Ni<sub>5</sub>CaGe<sub>3</sub>(101) surface (P4/mbm, tetragonal), terminated by 2 Ni over NiGe<sub>2</sub> by DFT-r2SCAN → work function 4.1 eV
Ga<sub>2</sub>Na<sub>2</sub>GeO<sub>6</sub> (C2/m, monoclinic), missing oxygen atom, site 8j at 0.22 0.16 0.69 by r²SCAN with HSE06 band edges (remark: further charges may be stable) → (2+/+) thermodynamic transition level above the valence band edge 2.90 eV, (2+/+) thermodynamic transition level below the conduction band edge 2.25 eV, (+/0) thermodynamic transition level above the valence band edge 3.17 eV, (+/0) thermodynamic transition level below the conduction band edge 1.98 eV